We ran HSE06-D3//r2SCAN+rVV10 on SiMe3(OH) adsorbed on bare monoclinic HfO2(-111) (coverage 0.76 per nm², intact) (remark: not checked against measurements; at best metastable, as a reacted form is lower in r2SCAN+rVV10) and found that its binding energy to the surface (negative if bound) is -1.72 eV.
We ran vdW-DF2 on CoCp2 adsorbed on bare Ir(111) (coverage 0.98 per nm², intact) (remark: the same calculation in r2SCAN+rVV10 missed its lab check; partly dissociated, with a bond stretched by over 18%) and found that its binding energy to the surface (negative if bound) is -1.08 eV.
We ran r2SCAN+rVV10//rev-vdW-DF2 on atomic Cl adsorbed on Co/Si-terminated CoSi(100) precovered with 0.6 iPr-dad per nm² (1.56 nm² cell, iPr-dad: 1,4-diisopropyl-1,4-diazabutadiene) (remark: the same calculation in rev-vdW-DF2 missed its lab check on clean surfaces; the energy of spin polarization is rev-vdW-DF2's; the slab's lower magnetic state isn't used) and found that its ΔE_ads (negative for stable adsorption) is -3.69 eV.
We ran HSE06-D3//r2SCAN+rVV10 on ZnEt2 adsorbed on bare α-Al2O3(1-102) (coverage 0.82 per nm², intact) (remark: not checked against measurements) and found that its binding energy to the surface (negative if bound) is -1.79 eV.
We ran HSE06-D3//r2SCAN+rVV10 on Ta(NMe2)5 adsorbed on fluorinated rutile TiO2(110), with 5.2 terminal F and 5.2 bridging F per nm² (coverage 0.87 per nm², intact) (remark: not checked against measurements; its spin isn't that in which it was relaxed; the gap nearly closes, so it's sensitive to the cell and method; depends on the slab's thickness; the surface is metastable, as it has a lower form; at best metastable, as a reacted form is lower in r2SCAN+rVV10) and found that its binding energy to the surface (negative if bound) is -1.41 eV.
We ran HSE06-D3//r2SCAN+rVV10 on GeH₄ on hydroxyl-covered wurtzite ZnO(0001), bridging OH density 5.6 nm⁻² (coverage 0.92 per nm², intact) (remark: not checked against measurements; the slab has an unscreened polarization field) and found that its binding energy to the surface (negative if bound) is -0.41 eV.
When Ru(acac)3 adsorbed on Ru(10-15) precovered with 5.9 CO per nm² (1.69 nm² cell, acac: acetylacetonate) is calculated with r2SCAN+rVV10//rev-vdW-DF2 (remark: the same calculation in rev-vdW-DF2 missed its lab check on clean surfaces), the ΔE_ads (negative for stable adsorption) is -5.19 eV and the adsorption energy relative to that on the clean surface (positive = destabilized) is 1.23 eV.
We ran r2SCAN+rVV10//rev-vdW-DF2 on PtF4 adsorbed on Pt(111) (remark: the same calculation in rev-vdW-DF2 missed its lab check) and found that its ΔE_ads (negative for stable adsorption) is -3.36 eV and its formation energy E_f with respect to solid platinum and gaseous HF and H₂ is 2.56 eV.
We ran rev-vdW-DF2 on SiCl₄ adsorbed on Si-terminated IrSi(011) (b < a < c) precovered with 7.6 Si nm⁻² (1.57 nm² cell) (remark: this method missed its lab check on clean surfaces) and found that its ΔE_ads (negative for stable adsorption) is -0.42 eV and its adsorption energy relative to that on the clean surface (positive = destabilized) is 0.01 eV.
When ScBr3 adsorbed on Al/Sc-terminated Al3Sc(111) precovered with 5.2 C2H5 per nm² (1.16 nm² cell) is calculated with RPBE//rev-vdW-DF2 (remark: the same calculation in rev-vdW-DF2 missed its lab check on clean surfaces), the ΔE_ads (negative for stable adsorption) is -0.31 eV.
When SiMe3(NHSiMe3) adsorbed on Si(110), with one H on each top Si atom (coverage 0.80 per nm², intact) is calculated with HSE06-D3//r2SCAN+rVV10 (remark: not checked against measurements), the binding energy to the surface (negative if bound) is -0.59 eV.
We ran rev-vdW-DF2 on Ni(iPr-dad)2 adsorbed on Ni/Si-terminated NiSi(111) precovered with 7.8 Ni per nm² (1.54 nm² cell, iPr-dad: 1,4-diisopropyl-1,4-diazabutadiene) (remark: this method missed its lab check on clean surfaces) and found that its ΔE_ads (negative for stable adsorption) is -2.96 eV.
When adsorbed CH₃I on the Al-terminated ZrAl₃(110) slab in the D0₂₃ structure is calculated with RPBE//rev-vdW-DF2 (remark: the same calculation in rev-vdW-DF2 missed its lab check), the ΔE_ads (negative for stable adsorption) is -0.06 eV and the E_f [CH₄(g)/HI(g)/H₂(g) reference] is 0.68 eV.
We ran rev-vdW-DF2 on incoming Cl atom adsorbed on Rh(211) with 3.7 P per nm² already on the surface (1.07 nm² cell) (remark: this method missed its lab check on clean surfaces) and found that its ΔE_ads (negative for stable adsorption) is -3.60 eV and its adsorption energy relative to that on the clean surface (positive = destabilized) is 0.28 eV.
When TiF₄ adsorbed on the Al-terminated Al₃Ti(110) surface pre-covered by 15.0 F nm⁻² (1.4 nm² cell) is calculated with RPBE//rev-vdW-DF2 (remark: the same calculation in rev-vdW-DF2 missed its lab check on clean surfaces; the surface itself rearranges; an adsorbed state may be short-lived; the layer has a lower arrangement that the search missed; may include a further rebuilding of the surface), the ΔE_ads (negative for stable adsorption) is 0.18 eV.
We ran r2SCAN+rVV10//rev-vdW-DF2 on RuCl4 adsorbed on Al-terminated RuAl(100) precovered with 6.5 CH3 per nm² (1.07 nm² cell) (remark: the same calculation in rev-vdW-DF2 missed its lab check on clean surfaces; the layer rearranges into a higher form than its reference, and a lower one may exist; may be bound too weakly, as this method favours another spin) and found that its ΔE_ads (negative for stable adsorption) is -2.94 eV and its adsorption energy relative to that on the clean surface (positive = destabilized) is 4.10 eV.
When acetylacetone (enol) adsorbed on Ge(100)-(2×1), with one SH and one H on each dimer, and every SH on the same side of the row (coverage 0.78 per nm², intact) is calculated with ωB97M-V//r2SCAN+rVV10 (remark: not checked against measurements), the binding energy to the surface (negative if bound) is -0.58 eV.
When OH adsorbed on bare Cu(110) (coverage 0.93 per nm², intact) is calculated with vdW-DF2 (remark: the same calculation in r2SCAN+rVV10 missed its lab check), the binding energy to the surface (negative if bound) is -3.10 eV.
We ran rev-vdW-DF2 on C2H4 adsorbed on Al/Rh-terminated RhAl(110) precovered with 4.0 Al(CH3) per nm² (1.01 nm² cell) (remark: this method missed its lab check on clean surfaces; the layer rearranges into a lower form than its reference) and found that its ΔE_ads (negative for stable adsorption) is -1.00 eV and its adsorption energy relative to that on the clean surface (positive = destabilized) is 0.10 eV.
When Zn adatom on the Mo(110) surface with an initial Zn areal density of 14.3 nm⁻² (1.75 nm² cell) is calculated with rev-vdW-DF2 (remark: this method missed its lab check on clean surfaces), the ΔE_ads (negative for stable adsorption) is -0.68 eV.
When H2 adsorbed on bare GaAs(110) (coverage 0.74 per nm², intact) is calculated with HSE06-D3//r2SCAN+rVV10 (remark: the same calculation in r2SCAN+rVV10 missed its lab check), the binding energy to the surface (negative if bound) is -0.11 eV.
We ran rev-vdW-DF2//r2SCAN+rVV10 on BCl₃ on the bare GaSb(110) surface (coverage 0.63 per nm², intact) (remark: the same calculation in r2SCAN+rVV10 missed its lab check) and found that its binding energy to the surface (negative if bound) is -0.69 eV.
When SiCl4 adsorbed on Si-terminated tetragonal MoSi2(112) precovered with 5.6 I per nm² (1.24 nm² cell) is calculated with rev-vdW-DF2 (remark: this method missed its lab check on clean surfaces; the surface itself rearranges), the ΔE_ads (negative for stable adsorption) is -0.30 eV and the adsorption energy relative to that on the clean surface (positive = destabilized) is 0.11 eV.
When TaBr₅ on the C₂H₅-modified Al₃Ta(110) slab (aluminum termination, initial C₂H₅ surface density 5.0 per nm²) (1.4 nm² cell) is calculated with optB88-vdW//rev-vdW-DF2 (remark: the same calculation in rev-vdW-DF2 missed its lab check on clean surfaces), the ΔE_ads (negative for stable adsorption) is -0.72 eV.